DFT results

* La-In compound LaIn, (110)-oriented film, about 14 Å thick, with Cd for the outermost In: PBEsol mean nearest-neighbor separation 3.311 Å, thickness t measured between outermost atomic centres 10.91 Å, first-neighbor distance from a substitutional site to the film's host atoms 3.315 Å
* NiPt5GeSi2 (100) surface (#119), 3.9 Å film: r2SCAN mean nearest-neighbor separation 2.384 Å, height difference between the highest and lowest nuclei in the film 4.035 Å, minimum atomic pair distance r_min 2.328 Å
* Y-Al compound Y2Al (#62), (001)-oriented surface, 14.1 Å film: PBEsol mean nearest-neighbor separation 3.037 Å, height difference between the highest and lowest nuclei in the film 12.57 Å, minimum atomic pair distance r_min 2.938 Å
* Sc2In2S (scandium indium sulfide) (#166), (11-20)-oriented surface, 7.0 Å film: r2SCAN mean nearest-neighbor separation 2.625 Å, height difference between the highest and lowest nuclei in the film 5.763 Å, minimum atomic pair distance r_min 2.472 Å
* ZrAg2In (Fm-3m), (110) surface, 4.7 Å film: r2SCAN mean nearest-neighbor separation 2.880 Å, height difference between the highest and lowest nuclei in the film 3.007 Å, minimum atomic pair distance r_min 2.829 Å
* Fe10Si (iron silicide) (#12), (100)-oriented surface, 14.9 Å film: r2SCAN mean nearest-neighbor separation 2.428 Å, height difference between the highest and lowest nuclei in the film 14.74 Å, minimum atomic pair distance r_min 2.350 Å
* Hf-Pd-Cu compound Hf2PdCu2 (#127), (101)-oriented surface, 12.3 Å film: r2SCAN mean nearest-neighbor separation 2.538 Å, height difference between the highest and lowest nuclei in the film 11.64 Å, minimum atomic pair distance r_min 2.356 Å
* Sc5CN4 (001) surface (#87), 4.5 Å film: r2SCAN mean nearest-neighbor separation 2.159 Å, height difference between the highest and lowest nuclei in the film 2.297 Å, minimum atomic pair distance r_min 2.142 Å
* NaKTeBr6 (11-20) surface (#149), 3.7 Å film: r2SCAN mean nearest-neighbor separation 2.759 Å, height difference between the highest and lowest nuclei in the film 2.728 Å, minimum atomic pair distance r_min 2.671 Å
* RbKN4 (rubidium potassium nitride) (#12), (010)-oriented surface, 8.9 Å film: r2SCAN mean nearest-neighbor separation 1.704 Å, height difference between the highest and lowest nuclei in the film 6.806 Å, minimum atomic pair distance r_min 1.148 Å
* MgZr3N4 (magnesium zirconium nitride) (#139), (100)-oriented surface, 11.3 Å film: r2SCAN mean nearest-neighbor separation 2.205 Å, height difference between the highest and lowest nuclei in the film 9.094 Å, minimum atomic pair distance r_min 2.098 Å
* Ta-Mo compound TaMo (#129), (100)-oriented surface, 9.6 Å film: r2SCAN mean nearest-neighbor separation 2.652 Å, height difference between the highest and lowest nuclei in the film 7.905 Å, minimum atomic pair distance r_min 2.537 Å
* wolframite-type NbScO4 (110) surface (#13), 3.7 Å film: HSE06 mean nearest-neighbor separation 1.911 Å, height difference between the highest and lowest nuclei in the film 2.313 Å, minimum atomic pair distance r_min 1.855 Å
* ThCr2Si2-type Co2RbSe2 (100) surface, 7.6 Å film: r2SCAN mean nearest-neighbor separation 2.596 Å, height difference between the highest and lowest nuclei in the film 6.410 Å, minimum atomic pair distance r_min 2.329 Å
* HgAs2 (mercury arsenide) (#164), (10-11)-oriented surface, 11.1 Å film: PBEsol mean nearest-neighbor separation 2.634 Å, height difference between the highest and lowest nuclei in the film 10.70 Å, minimum atomic pair distance r_min 2.482 Å
* Au-Zn compound Au2Zn3 (#43), (100)-oriented surface, 6.9 Å film: r2SCAN mean nearest-neighbor separation 2.600 Å, height difference between the highest and lowest nuclei in the film 5.090 Å, minimum atomic pair distance r_min 2.552 Å